compound & system & theory & remark & log10 of the rate constant in cm³ molecule⁻¹ s⁻¹ (100 °C, high-pressure limit) & log10 of the rate constant in cm³ molecule⁻¹ s⁻¹ (200 °C, high-pressure limit) & log10 of the rate constant in cm³ molecule⁻¹ s⁻¹ (300 °C, high-pressure limit) & log10 of the rate constant in cm³ molecule⁻¹ s⁻¹ (400 °C, high-pressure limit) \\
\hline
the gas-phase ligand exchange SiH2Cl2 + Zn(C2H5)2 → SiH2ClCH2CH3 + Zn(C2H5)Cl & - & transition-state theory with Eckart tunneling on PBE0-D3(BJ)//ωB97X-D3(BJ) & not checked against measurements & -25.6 & -23.4 & -22.0 & -20.9 \\
gas-phase reaction Al(CH3CH(CH3)O)(CH3)2 + cyclo[NHSiH2NHSiH2] → Al(cyclo[NSiH2NHSiH2])(CH3)2 + CH3CH(CH3)OH & second reactant: a molecular model of a silazane ring of two Si; surface modeled: silicon nitride & transition-state theory with Eckart tunneling on ωB97M-V//ωB97X-D3(BJ) & not checked against measurements; a structure keeps a stray imaginary mode; overstated, as the saddle lies below the reactants & -13.1 & -12.8 & -13.2 & -13.6 \\
gas-phase formation of WH(O)2Cl and AlH2Cl from WO2Cl2 and AlH3 via ligand exchange & - & transition-state theory with Eckart tunneling on r²SCAN-D4//ωB97X-D3(BJ) & not checked against measurements; in ωB97M-V at 300 °C it's limited by collisions, so only an upper bound; overstated, as the saddle lies below the reactants & -9.4 & -9.3 & -9.3 & -9.3 \\
gas-phase protolysis Ir(acac)(cod) + N2H4 → Ir(NH2NH)(cod) + Hacac & Hacac: acetylacetone (enol), acac: acetylacetonate, cod: 1,5-cyclooctadiene & transition-state theory with Eckart tunneling on PBE0-D3(BJ)//ωB97X-D3(BJ) & the same calculation in ωB97M-V missed its lab check on rates & -24.4 & -22.3 & -20.9 & -19.9 \\